First-principles data

compound & symmetry & functional & formation enthalpy [eV atom⁻¹] & observed \\
\hline
LaNiCd & Cmcm & PBEsol & -0.34 & - \\
ordered Ta₀.₅Nb₀.₅Tc & Fm3̄m & r²SCAN & -0.50 & - \\
wurtzite zinc(II) sulfide & P6₃mc & r²SCAN & -0.98 & ZnS (phase not stated): formation enthalpy = -206 kJ/mol (298 K) \\
LiNiSn & P6₃/mmc & r²SCAN & -0.29 & - \\
Hf₅AgSn₃ & P6₃/mcm & PBEsol & -0.39 & - \\
Y₂PtSn & Fm3̄m & r²SCAN+rVV10 & -0.94 & - \\
Sr₂Sn & Pnma & HSE06 & -0.69 & - \\
MnCo₇ & Fm3̄m & r²SCAN & 0.00 & - \\
n = 2 Ruddlesden–Popper Sr₃Ti₂O₇ & - & r²SCAN & -3.40 & - \\
Mg3ZnS4 & P-43m & r²SCAN+rVV10 & -1.46 & - \\
ullmannite-type IrSbSe & P2₁3 & r²SCAN & -0.55 & - \\
pyrochlore Lu₂Mn₂O₇ & - & r²SCAN+U & -2.89 & - \\
Li₂ZnSnTe₄ & I4̄ & r²SCAN+rVV10 & -0.65 & - \\
HgIn2Te2 & Ibam & r²SCAN & -0.11 & - \\
Gd₃Ni₆Ga₂ & Im3̄m & r²SCAN & -0.48 & - \\
Fe₉Ga & R3̄m & r²SCAN & -0.05 & - \\